Calculated properties

a photodiode's simulation (drift-diffusion, with HSE06's gap and AMSET on r2SCAN's bands) gives orthorhombic Sr2CeS4 in Pbam a bandwidth-efficiency product (BEP) of 0.00 GHz and a quantum efficiency η at λ = 580 nm of 0.00 %.
a photodiode's simulation (drift-diffusion, with HSE06's gap and AMSET on r2SCAN's bands) gives Sr2LaAlGe2O9 in C2/c a bandwidth-efficiency product (BEP) of 0.00 GHz and a quantum efficiency η at λ = 248 nm of 0.00 %.